Computed values

With SevenNet-0 (machine-learned potential), we obtain for orthorhombic Ca3Zn11 (Immm, orthorhombic) a formation energy of -0.26 eV per atom. Calculations on cubic Co4GeSi3V4 (P-43m, cubic) with SCAN (remark: doubtful: it includes the strain energy of another functional's geometry) yield a formation energy of -0.56 eV per atom. With LDA, we obtain for cubic AgMgPdZr (F-43m, cubic) (remark: doubtful: it includes the strain energy of another functional's geometry) a formation energy of -0.42 eV per atom. Calculations on orthorhombic CuHfLiS4Zn (P222, orthorhombic) with BLYP yield a formation energy of -1.14 eV per atom. With r2SCAN+rVV10, we obtain for tetragonal NbPd2 (I4/mmm, tetragonal) a formation energy of -0.40 eV per atom. Calculations on tetragonal AlInN4Sc2 (P4mm, tetragonal) with PBEsol yield a formation energy of -1.21 eV per atom. With LDA, we obtain for monoclinic BiHg2I3Zn (Pm, monoclinic) (remark: doubtful: it includes the strain energy of another functional's geometry) a formation energy of -0.37 eV per atom. With LDA, we obtain for Ge2TeSeS5 (Cm) (remark: doubtful: it includes the strain energy of another functional's geometry) a formation energy of -0.23 eV per atom. Calculations on rhombohedral AgAlSc4Zn2 (R-3m, rhombohedral) with r2SCAN yield a formation energy of -0.41 eV per atom. With PBEsol, we obtain for La3YSb3Bi (Immm) a formation energy of -1.17 eV per atom. Calculations on rhombohedral Br6SnZr (R-3, rhombohedral) with LDA (remark: doubtful: it includes the strain energy of another functional's geometry) yield a formation energy of -1.43 eV per atom. Calculations on cubic AuSbSn (P2_13, cubic) with PBEsol yield a formation energy of -0.15 eV per atom. With PBEsol, we obtain for Ru2PtCuAl2 (P4/mmm) a formation energy of -0.41 eV per atom. Calculations on Mn3Fe2Co2 (R3m) with MACE-MPA-0 (machine-learned potential) yield a formation energy of 0.06 eV per atom. Calculations on rhombohedral Bi8Te3 (R-3m, rhombohedral) with HSE06 (remark: doubtful: it includes the strain energy of another functional's geometry) yield a formation energy of -0.11 eV per atom. Calculations on tetragonal SSiY2 (I4_1/amd, tetragonal) with vdW-DF2 yield a formation energy of -1.51 eV per atom. With PET-OMat-S (machine-learned potential), we obtain for orthorhombic Mo4NbW (Cmm2, orthorhombic) a formation energy of -0.03 eV per atom. With r2SCAN+D3(BJ), we obtain for a sheet of In3Ga3SSe5 (Cm) (1 layer) a formation energy of -0.62 eV per atom. Calculations on tetragonal Al3CoNi3Pt (P4mm, tetragonal) with BEEF-vdW (remark: doubtful: it includes the strain energy of another functional's geometry) yield a formation energy of -0.51 eV per atom. With HSE06, we obtain for cubic AlCrLa6O2 (Fm-3m, cubic) (remark: doubtful: it includes the strain energy of another functional's geometry) a formation energy of -1.26 eV per atom. Calculations on tetragonal AsW (I4_1md, tetragonal) with PBEsol yield a formation energy of 0.11 eV per atom. With rMS-RPBEl, we obtain for a two-dimensional structure of orthorhombic SSeW (Pnma, orthorhombic) (1 layer) (remark: doubtful: it includes the strain energy of another functional's geometry) a formation energy of -0.60 eV per atom. With SevenNet-l3i5 (machine-learned potential), we obtain for monoclinic CoNb2Rh (C2/m, monoclinic) a formation energy of -0.22 eV per atom. With PET-OMat-S+D3(BJ) (machine-learned potential), we obtain for monoclinic InN8ScY6 (P2/m, monoclinic) a formation energy of -1.69 eV per atom.